Calculated properties

Mo2Se2STe, sheet by RPBE (remark: doubtful: it includes the strain energy of another functional's geometry) => enthalpy of mixing from the two-dimensional end members Mo₂S₃Te and Mo₂Se₃Te of the same structure type 1.437 meV per atom